[r2SCAN] BaAlH5 (Pmn21): magnetization M = 0.00 μB/atom
[r2SCAN+rVV10] Ga3Se4 (P-43m): magnetization M = 0.00 μB/atom
[r2SCANh] CuBe7Sn8As16 (I-4): magnetization M = 0.00 μB/atom
[r2SCAN] NaCaAlF6 (P-31c): magnetization M = 0.00 μB/atom
[r2SCAN+rVV10] TaRuSb (F-43m): magnetization M = 0.00 μB/atom
[r2SCAN] YMnCo3B (P6/mmm): magnetization M = 0.00 μB/atom
[PBEsol] Ga8Sn (I4/mmm): magnetization M = 0.00 μB/atom
[r2SCAN] alpha-Zn2P2O7 (C2/c): magnetization M = 0.00 μB/atom
[r2SCAN] Ti12Ga3Ge (P-6m2): magnetization M = 0.00 μB/atom
[r2SCAN] Ba16Al31AsO64 (P1): magnetization M = 0.00 μB/atom
[r2SCAN] Zr2Cd (I4/mmm): magnetization M = 0.00 μB/atom
[r2SCAN+rVV10] Mg6TiO8 (Fm-3m): magnetization M = 0.00 μB/atom
[r2SCAN+rVV10] NaZnSb (P63/mmc): magnetization M = 0.00 μB/atom
[PBEsol] Sc31CrAg32 (Im-3m): magnetization M = 0.06 μB/atom
[r2SCAN] W2Al (I4/mmm): magnetization M = 0.00 μB/atom
[r2SCAN+rVV10] Mg3ZrCd4 (P4/mmm): magnetization M = 0.00 μB/atom
[r2SCAN+rVV10] Tl4CaCl6 (R-3c): magnetization M = 0.00 μB/atom
[r2SCAN] PtAg2 (P-3m1): magnetization M = 0.00 μB/atom
[r2SCAN] Ti7WAl24 (P4/mmm): magnetization M = 0.00 μB/atom
[r2SCAN+rVV10] GdBiS3 (R3c) (remark: the magnetic order is undecided): magnetization M = 0.00 μB/atom
[PBEsol] Zr3Ge2 (P4/mbm): magnetization M = 0.00 μB/atom
[r2SCAN] Ca2Ag2Al (Immm): magnetization M = 0.00 μB/atom
[r2SCAN] Ba5In5O12 (P-1): magnetization M = 0.00 μB/atom
[r2SCANh] Ca8Mg8(AsO4)7(PO4)F8 (C2): magnetization M = 0.00 μB/atom